Calculated properties

When L12 TiCo3(111) (Pm-3m, #221) (8.2 Å thick layer) is calculated with DFT-PBEsol, the magnetic moment is 0.74 μB/atom.
We ran DFT-PBEsol on FeCoNi(100) (I4mm, #107) (4.9 Å thick layer) and found that its magnetic moment is 1.69 μB/atom.
We ran HSE03 on VP2O7 (P21, #4) and found that its magnetic moment is 0.10 μB/atom.
We ran DFT-PBE on Cu3Au-type Ni3In(111) (4.3 Å thick layer) and found that its magnetic moment is 0.31 μB/atom.
When the (001) surface of Co3Se4 (C2/m) (10.6 Å film) is calculated with rSCAN, the magnetic moment is 0.41 μB/atom.
When Na6Mn2C2AsPO14 (Pm) is calculated with DFT-PBE, the magnetic moment is 0.38 μB/atom.
We ran WC on a slab cut parallel to the (001) plane of Fe (thickness ≈ 7 Å, Ti substituted for the outermost Fe) (remark: doubtful) and found that its magnetic moment is 0.85 μB/atom.
We ran BLYP on B20 MnSi and found that its magnetic moment is 0.47 μB/atom. In experiments on it, the saturation moment per atom is 0.2 μB (below Curie temperature).
We ran DFT (LDA) on an ultrathin sheet of FeCoP2S6 (C2, #5) (2 layers thick) and found that its magnetic moment is 0.52 μB/atom.
When β-Co(111) (12.0 Å thick layer) is calculated with DFT (LDA), the magnetic moment is 1.67 μB/atom.
When an ultrathin sheet of VSSe (P63mc, #186) (1-layer) is calculated with PBE+D3(BJ), the magnetic moment is 0.32 μB/atom.
When D022 VAl3(100) (I4/mmm, #139) (7.5 Å thick layer) is calculated with DFT-r2SCAN, the magnetic moment is 0.21 μB/atom.
We ran WC on CoNi3B2(110) (Fmm2, #42) (7.2 Å thick layer) and found that its magnetic moment is 0.15 μB/atom.
We ran r2SCAN+rVV10 on Co3Ir (P63/mmc, #194) and found that its magnetic moment is 1.62 μB/atom.
We ran DFT-HSE06 on an ultrathin sheet of NiGaS2BrCl (remark: doubtful: a missing or small moment may come from starting with too little spin, or none) and found that its magnetic moment is 0.00 μB/atom.
When Nb3Co8 (C2/m, #12) is calculated with DFT-PBEsol, the magnetic moment is 0.52 μB/atom.
When CoTiO3 (R-3, #148) is calculated with DFT-HSE06, the magnetic moment is 0.60 μB/atom.
We ran DFT-r2SCAN on CoCuAl2(110) (P4/mmm, #123) (10.2 Å thick layer) and found that its magnetic moment is 0.17 μB/atom.
When TiFe3Co2 (Cmmm, #65) is calculated with DFT-PBEsol (remark: doubtful), the magnetic moment is 1.54 μB/atom.
We ran AM05 on AgCrTe2(11-20) (P-3m1, #164) (4.2 Å thick layer) and found that its magnetic moment is 0.75 μB/atom.
When CoPt2Cu(110) (Pmmm, #47) (8.6 Å thick layer) is calculated with DFT-r2SCAN, the magnetic moment is 0.69 μB/atom.
We ran DFT-r2SCAN on the (110) surface of VFe (Pm-3m) (8.0 Å film) (remark: doubtful) and found that its magnetic moment is 0.14 μB/atom.
When RuCo6(001) (C2/m, #12) (11.0 Å thick layer) is calculated with DFT-PBEsol, the magnetic moment is 1.27 μB/atom.
When a sheet of VCl3 (R-3) (1 layer) is calculated with r2SCAN+rVV10, the magnetic moment is 0.50 μB/atom.